Calculated properties

intermetallic Ti2AgPtGa2 (P-6m2) by SevenNet-l3i5 (machine-learned potential) => elastic constant C44 22.70 GPa, Poisson's ratio (Hill average) 0.423, longitudinal speed of sound in a polycrystal 4.156 km/s, transverse speed of sound in a polycrystal 1.515 km/s, elastic Debye temperature 203.4 K
intermetallic VMo6 (R-3m) by PET-OMat-S (machine-learned potential) => elastic constant C44 120.6 GPa, Poisson's ratio (Hill average) 0.312, longitudinal speed of sound in a polycrystal 6.287 km/s, transverse speed of sound in a polycrystal 3.286 km/s, elastic Debye temperature 439.6 K
Cs2SnBr4I2 (I4/mmm) by PET-OMat-S+D3(BJ) (machine-learned potential) => elastic constant C44 8.09 GPa, Poisson's ratio (Hill average) 0.296, longitudinal speed of sound in a polycrystal 2.097 km/s, transverse speed of sound in a polycrystal 1.128 km/s, elastic Debye temperature 110.5 K
TaB2 (tantalum boride) (I41/amd) by MACE-MPA-0 (machine-learned potential) => elastic constant C44 282.2 GPa, Poisson's ratio (Hill average) 0.192, longitudinal speed of sound in a polycrystal 7.363 km/s, transverse speed of sound in a polycrystal 4.548 km/s, elastic Debye temperature 715.2 K; vs experiment: TaB2 (P6/mmm): Debye temperature = 452 K (calorimetric, low-temperature heat capacity)
intermetallic Ca2Pt3Rh (R-3m) by PET-OMAD-S (machine-learned potential) => elastic constant C44 60.39 GPa, Poisson's ratio (Hill average) 0.290, longitudinal speed of sound in a polycrystal 4.434 km/s, transverse speed of sound in a polycrystal 2.411 km/s, elastic Debye temperature 305.7 K
Li2CaOTe (P4/mmm) by SevenNet-l3i5 (machine-learned potential) => elastic constant C44 31.29 GPa, Poisson's ratio (Hill average) 0.253, longitudinal speed of sound in a polycrystal 5.012 km/s, transverse speed of sound in a polycrystal 2.881 km/s, elastic Debye temperature 364.3 K
ordered CdS0.2Te0.8 (I-4m2) by PET-OMAD-S (machine-learned potential) => elastic constant C44 20.50 GPa, Poisson's ratio (Hill average) 0.347, longitudinal speed of sound in a polycrystal 3.328 km/s, transverse speed of sound in a polycrystal 1.613 km/s, elastic Debye temperature 169.7 K
YTl2InCl6 (yttrium thallium indium chloride) (R3) by PET-OMat-S (machine-learned potential) => elastic constant C44 6.53 GPa, Poisson's ratio (Hill average) 0.359, longitudinal speed of sound in a polycrystal 2.347 km/s, transverse speed of sound in a polycrystal 1.102 km/s, elastic Debye temperature 112.6 K
intermetallic TiNbMoAl (P4mm) by SevenNet-0 (machine-learned potential) => elastic constant C44 43.67 GPa, Poisson's ratio (Hill average) 0.423, longitudinal speed of sound in a polycrystal 5.361 km/s, transverse speed of sound in a polycrystal 1.953 km/s, elastic Debye temperature 259.4 K
LiBa2AgBr6 (lithium barium silver bromide) (R3) by MACE-MPA-0 (machine-learned potential) => elastic constant C44 3.92 GPa, Poisson's ratio (Hill average) 0.362, longitudinal speed of sound in a polycrystal 2.087 km/s, transverse speed of sound in a polycrystal 0.970 km/s, elastic Debye temperature 100.2 K
Hf4C2SbTe (P-6m2) by GGA-PBEsol => elastic constant C44 123.7 GPa, Poisson's ratio (Hill average) 0.273, longitudinal speed of sound in a polycrystal 4.716 km/s, transverse speed of sound in a polycrystal 2.636 km/s, elastic Debye temperature 339.7 K
K2Zn2AsSb (P-6m2) by PET-OMat-S (machine-learned potential) => elastic constant C44 11.22 GPa, Poisson's ratio (Hill average) 0.208, longitudinal speed of sound in a polycrystal 3.744 km/s, transverse speed of sound in a polycrystal 2.273 km/s, elastic Debye temperature 240.5 K
Zn2SiO4 (I-42m) by PET-OMat-S (machine-learned potential) => elastic constant C44 52.75 GPa, Poisson's ratio (Hill average) 0.339, longitudinal speed of sound in a polycrystal 5.995 km/s, transverse speed of sound in a polycrystal 2.956 km/s, elastic Debye temperature 422.1 K; vs experiment: Zn2SiO4 (willemite, R-3): Debye temperature = 815 K (298 K, calorimetric, effective value from heat capacity at room temperature)
In7P4Sb3 (R3m) by PET-OMAD-S (machine-learned potential) => elastic constant C44 21.12 GPa, Poisson's ratio (Hill average) 0.309, Vickers hardness (empirical estimate) 3.459 GPa, longitudinal speed of sound in a polycrystal 3.968 km/s, transverse speed of sound in a polycrystal 2.084 km/s, elastic Debye temperature 225.7 K
SnC6Si (P3m1) by PET-OMat-S (machine-learned potential) => elastic constant C44 74.16 GPa, Poisson's ratio (Hill average) 0.298, longitudinal speed of sound in a polycrystal 8.245 km/s, transverse speed of sound in a polycrystal 4.422 km/s, elastic Debye temperature 696.2 K
intermetallic PtPdCu2 (Fm-3m) by GGA-PBEsol => elastic constant C44 109.2 GPa, Poisson's ratio (Hill average) 0.409
MgAg2ZrSe4 (magnesium silver zirconium selenide) (I-42m) by MACE-MPA-0 (machine-learned potential) => elastic constant C44 9.59 GPa, Poisson's ratio (Hill average) 0.398, longitudinal speed of sound in a polycrystal 3.208 km/s, transverse speed of sound in a polycrystal 1.319 km/s, elastic Debye temperature 145.2 K
Cu2CdGeTe4 (I-42m) by GGA-PBEsol => elastic constant C44 29.17 GPa, Poisson's ratio (Hill average) 0.324, longitudinal speed of sound in a polycrystal 3.658 km/s, transverse speed of sound in a polycrystal 1.868 km/s, elastic Debye temperature 205.2 K
CdSrBiAsO6 (R3) by PET-MAD-S 1.6 (machine-learned potential) => elastic constant C44 53.57 GPa, Poisson's ratio (Hill average) 0.313, longitudinal speed of sound in a polycrystal 5.487 km/s, transverse speed of sound in a polycrystal 2.861 km/s, elastic Debye temperature 403.9 K
SrAl2SnO6 (strontium aluminum tin oxide) (R3) by GGA-PBEsol => elastic constant C44 76.34 GPa, highest zone-centre vibration of the computed cell 731.6 cm⁻¹, Poisson's ratio (Hill average) 0.257, longitudinal speed of sound in a polycrystal 7.206 km/s, transverse speed of sound in a polycrystal 4.121 km/s, elastic Debye temperature 619.5 K
intermetallic CsRbZn2Bi2 (P-3m1) by GGA-PBEsol => elastic constant C44 10.01 GPa, Poisson's ratio (Hill average) 0.249, longitudinal speed of sound in a polycrystal 2.666 km/s, transverse speed of sound in a polycrystal 1.542 km/s, elastic Debye temperature 153.4 K
AgHg2AlS4 (silver mercury aluminum sulfide) (I-42m) by PET-OMat-S+D3(BJ) (machine-learned potential) => elastic constant C44 21.65 GPa, Poisson's ratio (Hill average) 0.380, longitudinal speed of sound in a polycrystal 3.760 km/s, transverse speed of sound in a polycrystal 1.652 km/s, elastic Debye temperature 194.5 K
intermetallic Co2Pt2IrAl (P4mm) by MACE-MPA-0 (machine-learned potential) => elastic constant C44 136.8 GPa, Poisson's ratio (Hill average) 0.313, longitudinal speed of sound in a polycrystal 4.900 km/s, transverse speed of sound in a polycrystal 2.558 km/s, elastic Debye temperature 357.1 K
Nb2RuNiSn2 (I-42d) by MACE-MPA-0 (machine-learned potential) => elastic constant C44 65.00 GPa, Poisson's ratio (Hill average) 0.336, longitudinal speed of sound in a polycrystal 5.572 km/s, transverse speed of sound in a polycrystal 2.768 km/s, elastic Debye temperature 346.1 K
La2PtSe (lanthanum platinum selenide) (P4/mmm) by MACE-MPA-0 (machine-learned potential) => elastic constant C44 18.66 GPa, Poisson's ratio (Hill average) 0.333, longitudinal speed of sound in a polycrystal 3.480 km/s, transverse speed of sound in a polycrystal 1.741 km/s, elastic Debye temperature 190.9 K
Sc2AsPO6 (R3m) by SevenNet-0 (machine-learned potential) => elastic constant C44 17.55 GPa, highest zone-centre vibration of the computed cell 698.8 cm⁻¹, energy of mixing from ScAsO3 and ScPO3 in the R3m structure 20.26 meV/atom, Poisson's ratio (Hill average) 0.340, longitudinal speed of sound in a polycrystal 5.494 km/s, transverse speed of sound in a polycrystal 2.706 km/s
Al4BAs5 (R3m) by PET-MAD-S 1.6 (machine-learned potential) => elastic constant C44 41.75 GPa, Poisson's ratio (Hill average) 0.247, Vickers hardness (empirical estimate) 6.905 GPa, longitudinal speed of sound in a polycrystal 5.919 km/s, transverse speed of sound in a polycrystal 3.432 km/s, elastic Debye temperature 410.4 K
YSc2AlN4 (R-3m) by PET-OMat-S (machine-learned potential) => elastic constant C44 117.6 GPa, Poisson's ratio (Hill average) 0.242, longitudinal speed of sound in a polycrystal 8.596 km/s, transverse speed of sound in a polycrystal 5.015 km/s, elastic Debye temperature 732.9 K
NaBO2 (I-42d) by MACE-MPA-0 (machine-learned potential) => elastic constant C44 115.5 GPa, Poisson's ratio (Hill average) 0.247, longitudinal speed of sound in a polycrystal 9.451 km/s, transverse speed of sound in a polycrystal 5.476 km/s, elastic Debye temperature 876.8 K
L12 ZrIr3 (Pm-3m) by GGA-PBEsol => elastic constant C44 219.9 GPa, Poisson's ratio (Hill average) 0.265, longitudinal speed of sound in a polycrystal 5.340 km/s, transverse speed of sound in a polycrystal 3.021 km/s, elastic Debye temperature 403.8 K
KMg4As3 (P4/mmm) by PET-MAD-S 1.6+D3(BJ) (machine-learned potential) => elastic constant C44 5.10 GPa, Poisson's ratio (Hill average) 0.268
ScPt5S (scandium platinum sulfide) (P4/mmm) by SevenNet-l3i5 (machine-learned potential) => elastic constant C44 37.10 GPa, Poisson's ratio (Hill average) 0.380, longitudinal speed of sound in a polycrystal 4.176 km/s, transverse speed of sound in a polycrystal 1.837 km/s, elastic Debye temperature 245.1 K